DFT results

When the reactant complex (RC) for Si(OCH3)3(CH2CH2CH3) + Si(O)(OSiH3)3 → Si(OCH3)3(CH2CH2CH2) + Si(OH)(OSiH3)3 in the gas phase (doublet; second reactant: a molecular model of a non-bridging oxygen, which is an Si-O radical; surface modeled: silica) is calculated with PBE0-D3(BJ)//ωB97X-D3(BJ) (remark: not checked against measurements), the enthalpy at 298 K with respect to the infinitely separated reactants is -37.6 kJ mol⁻¹. When the gas-phase ion-pair formation e⁻ + Ti(vinyl)Cl3 → TiCl3⁻ + C2H3⁺ + e⁻ is calculated with ωB97M-V//ωB97X-D3(BJ) (remark: not checked against measurements; unsure, as CCSD(T) disagrees), the thermochemical threshold at 0 K is 8.67 eV. When the gas-phase dissociation SeH(vinyl)⁻ → Se(vinyl) + H⁻ is calculated with ωB97M-V//ωB97X-D3(BJ) (remark: not checked against measurements; the ion is at best metastable), the dissociation energy (T = 0 K) is 1.50 eV. When the reaction cyclo[C(C(CH)(CH3))CHCHC(CH2)CHCH]* + O* → cyclo[C(C(C)(CH3))CHCHC(CH2)CHCH]* + OH* on Ru(10-11) is calculated with harmonic transition-state theory on r²SCAN+rVV10//rev-vdW-DF2 (remark: the same calculation in rev-vdW-DF2 missed its lab check on barriers), the log10(kf/s⁻¹) at 200 °C, per site at unit coverages is -1.1, the log10(kf/s⁻¹) at 300 °C, per site at unit coverages is 1.4, the log10(kf/s⁻¹) at 400 °C, per site at unit coverages is 3.2 and the log10 of the reverse rate constant in s⁻¹ at 300 °C, per site at unit coverages is 3.2. When the aqueous-phase F⁻ attack that cleaves the Si–N bond of the SiN_x model cluster Si(NH2)2(OH)-NH2 (3 added explicit waters, c(etchant) = 1 mol/L, along the associative path) is calculated with DLPNO-CCSD(T)/CBS//B3LYP-D4 plus ωB97M-V/SMD solvation (remark: this method missed its lab check; ωB97M-V's Si-N barriers are far below those from measured etch rates), the largest free energy barrier at 25 °C measured from the reactants or any preceding minimum is 65.6 kJ mol⁻¹ and the per-bond log10 TST rate (rate in s⁻¹) for 1 M etchant at T = 25 °C is 1.3. We ran rev-vdW-DF2//r²SCAN+rVV10 on the reaction HfCp2Cl2 → HfC10H8Cl* + H* + H* + Cl* (in which further bonds part too; HfCp2Cl2 = dichlorobis(cyclopentadienyl)hafnium) on clean tungsten (110) surface (slab cell with a surface area of 1.13 nm²) (remark: r2SCAN+rVV10 missed its lab check on barriers; other bonds change too; the saddle covers only part of the step; the saddle may be that of another motion) and found that its ETS − E(separated reactants) is -1.87 eV and its largest on-path barrier, referenced to a local minimum along the path is 2.26 eV. When the N–N complex (N_{i}–N_{i}) in wurtzite gallium nitride (P63mc, hexagonal) (charge +1, spin 1/2, about C1 symmetry, nucleus: Ga with 4 N at 1.85 to 2.01 Å and 2 Ga at 2.72 to 2.73 Å, 1.85 Å from the atom with the most spin) is calculated with DD-PBE0 on HSE06 geometries, the Voronoi spin population of the atom is 0.008 electrons. We ran HSE06 on an N dangling bond (backed by two Si) with added H near the interface of nitrided SiO2 on Si(001) (z = 2.0 Å into amorphous SiO2, with z = 0 at interface 2) (remark: one site in one model; a lower structure may be missing; this method missed its lab check) and found that its binding energy (positive if bound) relative to interstitial H 5.2 Å into the amorphous SiO2 (Fermi level at the VBM of Si) is 3.70 eV, its binding energy (positive if bound) relative to interstitial H 5.2 Å into the amorphous SiO2 (Fermi level at mid-gap of Si) is 3.70 eV and its binding energy (positive if bound) relative to interstitial H 5.2 Å into the amorphous SiO2 (Fermi level at the CBM of Si) is 2.86 eV.